Simulation summary

CsLi2Sb (Pmmn) was studied in r2SCAN meta-GGA (remark: doubtful), where its orientationally averaged effective hole mass (harmonic average) equals 0.401 mₑ. A thin (10-10)-oriented layer of AsBa$_3$Na$_3$Sb$_2$ (about 7 Å thick, orientation given in the ordered crystal's axes, with calcium in place of the outermost barium) was studied in HSE06 hybrid DFT, where its calculated minimum vertical band gap equals 0.626 eV. Within BEEF-vdW, Mn2CoAl (F-43m) (remark: doubtful: the moment doesn't fit the electron count, so bands are partly filled on this k-mesh) is found to have a maximum site-projected spin moment of 3.219 μB. InNb$_4$Se$_4$Te$_4$ (F-43m, no. 216) was studied in HSE06 hybrid DFT, where its N(E) within ~0.4 eV of E$_F$ equals 0.600 states/eV per atom. Within r2SCAN meta-GGA, $\mathrm{Hf_{Zr}}$ in ZrTa$_3$C$_4$ (zirconium tantalum carbide) (Pmmm, no. 47) (1/4 substitution) is found to have an energy of substitution of -0.18 eV. A two-dimensional (2D) nanosheet of Se$_2$Si (P-4m2, no. 115) (1L nanosheet) was studied in rSCAN, where its calculated minimum vertical band gap equals 1.893 eV. Within r2SCAN+rVV10, neutral $\mathrm{v_{V}}$ (site 1 of 3) in V-Mn-Al compound V$_5$Mn$_6$Al (Immm, no. 71) (cell size N$_{atoms}$ = 24) (remark: doubtful) is found to have a N(E) within ~0.4 eV of E$_F$ of 0.544 states/eV per atom, a near-E$_F$ spin polarization of -1.78 %, a total spin moment per cell of 11.17 μB and a maximum site-projected spin moment of 2.957 μB. The (100) facet of Be$_4$B (beryllium boride) (P4/nmm, no. 129) (film 8.3 angstroms in thickness) was studied in BEEF-vdW, where its N(E) within ~0.2 eV of E$_F$ equals 0.185 states/eV per atom. Within OFR2, Se substituting for W in WAlO4 (C2/m) (1 in 6) (remark: doubtful: it includes the strain energy of another functional's geometry) is found to have an energy of substitution of 5.60 eV. Within rev-vdW-DF2, PtS$_2$Se$_4$SnZr (Cm, no. 8) is found to have an orientationally averaged effective hole mass (harmonic average) of 0.876 mₑ and a mixing enthalpy with respect to Cm ZrSnPtS$_6$ and Cm ZrSnPtSe$_6$ of 4.106 meV per atom. A neutral S vacancy (next to 1 Bi and 2 Sb) in a sheet of Bi2Sb2S3Te3 (20-atom cell) was studied in HISS, where its calculated gap between the highest occupied and lowest unoccupied levels equals 0.623 eV. Neutral $\mathrm{V_{Y}}$ (site 2 of 4) in Y$_4$ScSe$_7$ (yttrium scandium selenide) (Cm, no. 8) (36-site supercell, all Δμ = 0 relative to the elemental phases) was studied in r2SCAN meta-GGA, where its formation energy E$_f$ equals 2.87 eV. Within BEEF-vdW, $\mathrm{W_{Mo}}$ in ZrMo$_2$VS$_8$ (zirconium molybdenum vanadium sulfide) (Imm2, no. 44) (1/4 substitution) (remark: doubtful: it includes the strain energy of another functional's geometry) is found to have an energy of substitution of 0.18 eV. Within DFT (PBEsol), the (11-20) facet of Ru-Rh-Co compound Ru$_2$RhCo$_3$ (P3m1, no. 156) (film 7.9 angstroms in thickness) is found to have a WF of 4.52 eV. ordered MgAl$_{1.5}$Ga$_{0.5}$S$_2$Se$_2$ (P1, no. 1) was studied in r2SCAN meta-GGA (remark: doubtful), where its orientationally averaged effective hole mass (harmonic average) equals 1.414 mₑ. a NiPS(110) slab (P2$_1$/c, no. 14) (film 7.7 angstroms in thickness) was studied in DFT (PBEsol), where its surface formation energy equals 0.98 J m⁻². Bi substituting for Zn in Sr2ZnS3 (Pnma) (1 in 8) was studied in DFT (PBEsol), where its calculated largest E$_g$ near the Fermi energy equals 1.683 eV and its calculated gap between the highest occupied and lowest unoccupied levels equals 0.000 eV. The (001) facet of Cs$_2$HgF$_4$ (cesium mercury fluoride) (I4/mmm, no. 139) (film 21.4 angstroms in thickness) was studied in DFT (PBEsol), where its valence band maximum below the vacuum level equals 5.01 eV. Within PBEsol+DMFT, $\mathrm{In_{Ir}}$ in W-Ir-Co compound W$_6$IrCo (Pm-3, no. 200) (1/4 substitution) is found to have a largest persistent d-electron local moment in the paramagnet of 0.418 μB and a maximum equal-time d-shell moment of 1.545 μB. Within r2SCAN+SOC, the (100) surface of ThAsS (P4/nmm) (4.0 Å film) is found to have a N(E) within ~0.2 eV of E$_F$ of 0.575 states/eV per atom. YCu3Al2 (Cmmm) was studied in HISS, where its N(E) within ~0.4 eV of E$_F$ equals 0.308 states/eV per atom. Within DFT (PBEsol), $\mathrm{Ga_{In}}$ in Th-Pd-In compound Th$_2$Pd$_2$In (P4/mbm, no. 127) (1/6 substitution) is found to have an energy of substitution of 0.13 eV. Within r2SCAN meta-GGA, a neutral Rh vacancy in a sheet of RhTeCl (36-atom cell) is found to have a calculated largest E$_g$ near the Fermi energy of 0.559 eV and a calculated gap between the highest occupied and lowest unoccupied levels of 0.559 eV. Within PBEsol+D3, ClH$_2$La (R-3m, no. 166) (remark: doubtful: it includes the strain energy of another functional's geometry) is found to have a ΔH$_f$ of -1.40 eV atom⁻¹.